DFT results

AlAs$_{3}$Ga$_{5}$N$_{3}$ (P3m1, No. 156), point defect Sn$_{Ga}$ (site 5 of 5), substituted fraction x = 1/15 by HSE06 => DOS within ~0.4 eV of E$_{F}$ 0.063 states/eV per atom
ZrTiTe4 (P2/m), Co substituting for Ti, 1 in 4 by optB86b-vdW => DOS within ~0.4 eV of E$_{F}$ 0.476 states/eV per atom
A15 AuTi$_{3}$ by WC => DOS within ~0.4 eV of E$_{F}$ 1.115 states/eV per atom
Ir3CoSi2 (Pmc21), neutral Ir vacancy (next to 8 Ir and 5 Si), 24-atom cell by PBEsol => DOS within ~0.4 eV of E$_{F}$ 0.721 states/eV per atom, spin polarization ratio near the Fermi energy -7.15 %, net spin magnetic moment per cell 1.565 μ_B, highest spin moment of any atom 0.435 μ_B
Al$_{4}$W (P1, No. 1), point defect Fe$_{Al}$ (site 5 of 7), substituted fraction x = 1/24 by HSE06 => DOS within ~0.4 eV of E$_{F}$ 0.230 states/eV per atom, spin polarization ratio near the Fermi energy 8.00 %, net spin magnetic moment per cell 3.423 μ_B, highest spin moment of any atom 3.291 μ_B
As$_{4}$NiPdSr$_{2}$ (Pm, No. 6), point defect Cu$_{Pd}$, substituted fraction x = 1/4 by HSE06 => DOS within ~0.4 eV of E$_{F}$ 0.297 states/eV per atom
Co$_{4}$TaZr (F$\bar{4}$3m, No. 216), point defect Ta$_{Zr}^{0}$, 24-atom supercell by HISS => DOS within ~0.4 eV of E$_{F}$ 0.395 states/eV per atom, spin polarization ratio near the Fermi energy 36.74 %, net spin magnetic moment per cell 21.81 μ_B, highest spin moment of any atom 1.817 μ_B
Mo$_{2}$S$_{5}$Se$_{3}$Ta$_{2}$ (P3m1, No. 156), point defect Nb$_{Ta}$ (next to 3 S and 3 Se), substituted fraction x = 1/6 by MS1 => DOS within ~0.4 eV of E$_{F}$ 0.361 states/eV per atom
Al$_{4}$Cu$_{2}$Ti (R3m, No. 160), point defect Zr$_{Ti}$, substituted fraction x = 1/4 by PBEsol => DOS within ~0.4 eV of E$_{F}$ 0.503 states/eV per atom
Sc$_{5}$Se$_{4}$Si (I4/m, No. 87) by PBEsol => DOS within ~0.4 eV of E$_{F}$ 0.461 states/eV per atom, isotropic shear modulus μ (Hill approximation) 51.39 GPa, Hill-averaged Young's modulus 128.9 GPa, elastic tensor component C$_{11}$ 180.1 GPa, elastic tensor component C$_{12}$ 49.74 GPa, elastic tensor component C$_{13}$ 26.92 GPa
Al$_{3}$Zr$_{2}$ (Fdd2, No. 43), point defect In$_{Al}$ (10-fold site), substituted fraction x = 1/18 by HSE06 => DOS within ~0.4 eV of E$_{F}$ 0.415 states/eV per atom
Zr3TiMoC5 (Cm) by r2SCAN => DOS within ~0.4 eV of E$_{F}$ 0.228 states/eV per atom